Task: estimate the scalar-relativistic r²SCAN result for an isolated pair of neutral Al and Zn atoms (lowest electronic state found).
Answer: energy of the next electron configuration found above the lowest (0.45 Å apart) 0.25 eV, energy of the next electron configuration found above the lowest (0.7 Å apart) 0.23 eV, energy of the next electron configuration found above the lowest (0.8 Å apart) 0.68 eV, energy of the next electron configuration found above the lowest (1.2 Å apart) 0.98 eV, energy of the next electron configuration found above the lowest (1.3 Å apart) 0.71 eV and energy of the next electron configuration found above the lowest (1.4 Å apart) 0.46 eV

Q: What does HSE give for a substitutional chlorine impurity (Cl_O) in amorphous In-Ga-Zn-O of composition In:Ga:Zn = 3:1:1 (site: O, original coordination: 2 Ga (1.85, 1.95 Å) + 1 In (2.16 Å), Fermi level: CBM, reference states: ½Cl2 and ½O2) (remark: a learned potential made the glass; not checked against measurements; one site in one model)?
A: The formation energy (charge +1) is 0.72 eV and the formation energy (charge -1) is 3.92 eV.

Q: What does LC-ωPBE-D3(BJ)/SMD//B3LYP-D4 give for the aq. reaction producing BH2(NH2) + SiF(OH)3 from Si(OH)3(NHBH2) + HF (in pure water, 1 M undissociated molecules, continuum solvation only) (remark: ωB97M-V favors borates' fluorination far too much, to judge by measurements; the continuum hydrates HF too weakly)?
A: The Gibbs energy of reaction at 25 °C is -88.7 kJ/mol.

Task: estimate the DD-RSH-CAM result for the N_i defect in B4C (#8) (remark: a lower state may be missing; this method missed its lab check).
Answer: highest stable charge 0.00 e and lowest stable charge -1 e

Task: estimate the LC-ωPBE-D3(BJ)/SMD//B3LYP-D4 result for the aqueous cleavage of the Si-H bond of Si(GeH3)F2-H (a cluster model of SiGe) by water (3 further explicit waters, in pure water, an alternative to the lowest path found, associative path) (remark: this method missed its lab check; rough, as a constrained structure stands in for a saddle).
Answer: Gibbs energy barrier at 25 °C (largest rise from the reactants or any minimum reached first) 70.4 kJ/mol

Q: What does r²SCAN+rVV10//rev-vdW-DF2 give for cyclo[C(CCH3)CHCHCHCH] adsorbed on Si-terminated CoSi2(111) (remark: the same calculation in rev-vdW-DF2 missed its lab check)?
A: The formation energy (against CH4(g) and H2(g)) is 8.11 eV.

Q: What does HSE06//r²SCAN+rVV10 give for the reaction HF(g) → HF(surface, split or whole) on HF-treated bixbyite In2O3(111) (bare before treatment, 6.8 HF/nm² adsorbed) (1.78 nm² surface cell) (remark: not checked against measurements; a rebuilt layer, which a real surface needn't reach)?
A: The mean reaction energy (from zero up to this coverage) is -1.26 eV and the mean reaction energy (from 5.1 per nm² up to this coverage) is -1.17 eV.

Task: estimate the ωB97X-D3(BJ) result for the TS of the ligand exchange Si(OCH3)4(g) + SiH2Cl2(g) → SiCl(OCH3)3(g) + SiH2ClOCH3(g) (singlet pathway).
Answer: magnitude of the imaginary frequency 67 cm-1 and total Hirshfeld charge on the first reactant's atoms 0.07 e

Q: What does r²SCAN+rVV10 give for a free-standing (011) slab of polar orthorhombic (Pca21) ZrO2 with 8 cation layers (c-axis polarization, 5 H2O added to each side of the slab, in-plane cell area 38 Å²) (remark: not checked against measurements)?
A: The mean bond length of O bound to 3 cations (at the polarization's positive face) is 2.09 Å, the mean Bader charge of O bound to 3 cations (at the polarization's positive face) is -1.31 e, the mean bond length of OH bound to 1 cation (at the polarization's positive face) is 2.13 Å, the mean Bader charge of OH bound to 1 cation (at the polarization's positive face) is -0.69 e, the mean bond length of OH bound to 2 cations (at the polarization's positive face) is 2.18 Å and the mean Bader charge of OH bound to 2 cations (at the polarization's positive face) is -0.71 e.

Q: What does r²SCAN+SOC + Boltzmann transport with a constant mean free path give for ZrRhSn (#190) (r2SCAN-optimized geometry) (remark: not checked against measurements)?
A: The transverse orbital magnetoresistance Δρ/ρ (averaged over three axes, with field times mean free path at 100 T nm) is 1.1 %, the transverse orbital magnetoresistance Δρ/ρ (averaged over three axes, with field times mean free path at 1000 T nm) is 48 %, the longitudinal orbital magnetoresistance Δρ/ρ (averaged over three axes, with field times mean free path at 100 T nm) is 0.69 % and the longitudinal orbital magnetoresistance Δρ/ρ (averaged over three axes, with field times mean free path at 1000 T nm) is 29 %.

Task: estimate the r²SCAN + harmonic transition-state theory result for the dangling orbital on arsenic coordinated by two Ga and one Al in the vicinity of the interface that Al2O3 forms with the As-terminated (001) surface of GaAs (1.0 Å into the GaAs from interface 2, the lower As-terminated (001) face of GaAs against Al2O3, total charge 0, reaction: among the atoms of As• + HF, a step that breaks As-H and Al-F and forms As-H and Al-F) (remark: one path at one site in one model; a more direct path may be much lower; an end point may not be fully relaxed; more than one step, with one saddle converged; only H's modes are counted, with one too many at the saddle; no tunnelling; not checked against measurements).
Answer: kinetic isotope effect on the forward rate, hydrogen over deuterium (at 125 °C) 0.9, kinetic isotope effect on the forward rate, hydrogen over deuterium (at 400 °C) 1.0, kinetic isotope effect on the reverse rate, hydrogen over deuterium (at 125 °C) 1.0 and kinetic isotope effect on the reverse rate, hydrogen over deuterium (at 400 °C) 1.0

Task: estimate the r²SCAN-D4/SMD//B3LYP-D4 with 12 explicit outer waters result for the aqueous half-reaction [MoOCl2(OH)2(H2O)]⁻ + e⁻ ⇌ [MoCl2(OH)4]²⁻ (remark: the method's mean absolute error on like measurements is 0.30 V).
Answer: standard reduction potential vs SHE -0.62 V

Task: estimate the PBEsol ΔSCF on r²SCAN+rVV10 geometries result for a surface Al atom (bonded to 5 O, and to Br of the adsorbate; 2.0 Å below the adsorbate-free surface's top heavy atom) beside intact adsorbed HfBr4 on amorphous Al2O3 with 7.2 OH per nm² (coverage 0.90 per nm²) (remark: its lab check passed, but had no case like this; one small patch, and a learned potential made the glass; the surface is metastable, as it has a lower form; a bond of the surface opens).
Answer: core-level Al 2p3/2 binding-energy shift (relative to the substrate's own line) 0.46 eV

Q: What does HSE give for a C_Si-Cu_i pair in alpha-quartz SiO2 (charge 0, spin 1/2, about C2 symmetry, nucleus: Cu with 2 O at 1.78 Å and 1 C at 1.91 Å, part of the defect and with the most spin)?
A: The net spin on the atom (in its Voronoi cell) is 0.636 electrons, the net s spin on the atom (in its PAW sphere) is 0.005 electrons, the net p spin on the atom (in its PAW sphere) is 0.018 electrons and the net d spin on the atom (in its PAW sphere) is 0.594 electrons.

Q: What does B2GP-PLYP-D3(BJ)//ωB97X-D3(BJ) give for the reaction MoO2Cl(OH)(g) + e⁻ → MoO2Cl⁺(g) + OH(g) + 2e⁻ (remark: not checked against measurements)?
A: The thermochemical threshold energy at 0 K is 13.75 eV.

Task: estimate the HSE result for F interstitial defect in amorphous Ga2O3 (site average, E_F at the conduction-band edge, referenced to ½F2) (remark: a learned potential made the glass; not checked against measurements).
Answer: formation energy (charge -1) -3.66 eV

Q: What does r²SCAN+rVV10 give for the band of the antisymmetric Si-N stretch of N bonded to two C and Si (one mode per cell) at the reacting site after the step N-H* + SiMe2(NMe2)2 → N-SiMe(NMe2)2* + CH4 on β-Si3N4(0001) with surface densities of 6.0 nm⁻² for NH2 and 6.0 nm⁻² for NH (cell area 1.5 nm²) (remark: the product may have lower forms)?
A: The mean length of the stretching bonds is 1.736 Å, the Cartesian force constant between the bond's two atoms (along the bond) is 18.7 eV/Å² and the share of the named motion in the band is 35 %.

Q: What does r²SCAN+rVV10 give for the reaction [C4H10O3P]H* + Hf(OtBu)4 → [C4H10O3P]Hf(OtBu)3* + tBuOH (Hf(OtBu)4 = tetrakis(tert-butoxo)hafnium) at a full inhibitor layer of butylphosphonic acid (bound by BuPO3H2 + OH* → PC4H10O3* + H2O; 3.3 per nm²) on a-HfO2 (6.7 OH/nm²) (1.19 nm² supercell) (remark: one patch of a glass that a learned potential made)?
A: The Bader charge of the reacting H atom at the transition state is 0.65 e and the Bader charge of the reacting Hf atom at the transition state is 2.65 e.

Task: estimate the HSEsol result for the Li_Zn defect in InGaZnO4 (#10) (no cation disorder, lowest-energy defect geometry at each charge) (remark: not checked against measurements).
Answer: relaxation volume (charge 0) -0.6 Å³

Q: What does harmonic transition-state theory on rev-vdW-DF2 give for the reaction Ru(acac)* → Ru(CH3C(O)CC(CH3)O)* + H* on Al-terminated RuAl(100) (acac: acetylacetonate) (remark: this method missed its lab check on barriers; the barrier may be too low, as DFT didn't follow the whole path)?
A: The log10 of the forward rate constant in s⁻¹ (200 °C) is 1.0, the log10 of the forward rate constant in s⁻¹ (300 °C) is 3.2, the log10 of the forward rate constant in s⁻¹ (400 °C) is 4.6 and the log10 of the backward rate constant in s⁻¹ (300 °C, per site at unit coverages) is 8.0.

Task: estimate the CCSD(T)//PBE0-D3(BJ) result for the gas-phase reaction RhCl(CO)2 + NH3 → Rh(NH2)(CO)2 + HCl (remark: not checked against measurements).
Answer: reaction enthalpy at 298 K 76.4 kJ/mol

Task: estimate the r²SCAN-D4//ωB97X-D3(BJ) result for the neutral H loss channel in DEA to gaseous GaH3(NH3) leaving GaH2(NH3)⁻ as a loosely bound complex (remark: not checked against measurements).
Answer: thermochemical threshold energy at 0 K 2.81 eV

Q: What does DD-PBE0 on HSE06 geometries give for a S_Si-O_i pair in Si (charge +1, spin 1/2, about C1 symmetry, nucleus: Si with 4 Si at 2.35 to 2.36 Å, 5.78 Å from the atom with the most spin) (remark: the isotropic part lacks core polarization)?
A: The isotropic ²⁹Si hyperfine coupling a is -27.8 MHz and the axial ²⁹Si hyperfine coupling b (A∥ = a + 2b) is -1.76 MHz.

Q: What does PBE0-D3(BJ) give for gaseous WOCl4(OH2)?
A: The shortest W-O distance (centre to ligand) is 1.665 Å, the longest W-O distance (centre to ligand) is 2.420 Å, the shortest W-Cl distance (centre to ligand) is 2.284 Å, the longest W-Cl distance (centre to ligand) is 2.315 Å, the intrinsic atomic orbital charge on the central W is 1.55 e and the Bader charge on the central W is 2.73 e.